{"compound": "GdOs2Si2", "space_group": "I4/mmm", "method": "HSE06", "D(E) averaged from about 0.2 eV below to about 0.2 eV above E_F [states/eV per atom]": 0.459, "near-E_F spin polarization [%]": -12.14, "largest local magnetic moment (spin contribution) [μB]": 7.138}
{"compound": "Ti6CSb2", "space_group": "P-62m", "system": "neutral N interstitial, 27-atom cell, from the pure elements", "method": "optPBE-vdW", "remark": "doubtful: it includes the strain energy of another functional's geometry", "E_form [eV]": -1.63}